* rhombohedral BiLa2O6Ti (No. 146), substitutional Sn on the Ti site (SnTi), 1 in 4: r2SCAN computed max. energy gap near EF 1.473 eV, computed E_gap (HOMO-LUMO) 0.972 eV
* trigonal Al2B3GaN3P3 (No. 157), (10-10) facet, 14.3 Å film: PBE+D3(BJ) ionization potential (IP) 5.05 eV
* zinc-blende cadmium(II) sulfide (No. 216), (110) facet, 10.5 Å film: PBE ionization potential (IP) 5.97 eV [experiment: CdS (phase not stated): ionisation energy 6.7 eV (single crystal, (110) face, 1x1 surface)]
* rhombohedral BInP2 (No. 160), neutral antisite B on the P sublattice (BP) (3-fold site), 28-atom cell: r2SCAN DOS near EF (about ±0.4 eV) 0.147 states/eV per atom
* hafnium titanate (HfTiO4), film with its surfaces parallel to the (100) planes, about 8 Å thick, with Se for the outermost O: HSE06 EA 3.87 eV
* monoclinic InN7Sc5Y (No. 8): TPSS (remark: doubtful: it includes the strain energy of another functional's geometry) mixing enthalpy with respect to C2/m Y2Sc5N7 and C2/m In2Sc5N7 2.258 meV atom⁻¹
* Ge8S2SeTe5, freestanding sheet: revTPSS (remark: doubtful) EA 3.40 eV
* cubic zinc(II) selenide, (110) facet, 13.9 Å film: rev-vdW-DF2 (remark: doubtful: it includes the strain energy of another functional's geometry) surface energy 0.49 J/m² [experiment: surface energy 0.6 J/m² ((110) face, fracture energy, fracture experiments)]
* cubic boron antimonide (BSb) (No. 216), (110) facet, 7.4 Å film: RPBE ionization potential (IP) 4.64 eV
* Sr2Cu6P5 (I4/mmm): PBE DOS near EF (about ±0.4 eV) 0.223 states/eV per atom
* orthorhombic Ge2IrNi (No. 31), (100) facet, 5.4 Å film: PBE DOS near EF (about ±0.2 eV) 0.502 states/eV per atom
* monoclinic AsB2GaSb2 (No. 8), neutral antisite Ga on the B sublattice (GaB), 30-atom cell: PBEsol average outward relaxation of the first-neighbor shell around the defect 0.245 angstrom, maximum change in position of a host atom 0.300 angstrom